DFT results

compound, system, functional, average N-Ti bond length to the surface before the kick [Å], QTAIM charge of the kicked N atom prior to the kick [e], mean partial charge from Bader analysis on the titanium attached to it before momentum transfer [e]
bare TiN(100) modified by 3:1 Cl-for-N replacement (2.8/nm²), "recoil ejection of N from the surface, PKA: N with 4 N–Ti bonds to the surface, depth from topmost atom: 2.65 Å, direction: outward normal, cell: 0.71 nm², temperature: 0 K", r2SCAN, 2.04, -1.50, 1.77